{"compound": "orthorhombic MgHg2Hf3Ti3Ag3", "space_group": "No. 35", "system": "uniaxial strain ε = -0.5% along [010]", "method": "DFT (PBEsol)", "electronic density of states near the Fermi level (within about 0.4 eV) [states/eV per atom]": 0.643, "strain energy Es [meV per atom]": 0.154, "uniaxial stress σ (positive in tension) [GPa]": -0.354}
{"compound": "HgZnSSe", "space_group": "P2/m", "method": "DFT (PBEsol)", "min. optical phonon freq. at Γ (imag. as negative) [1/cm]": -100.9}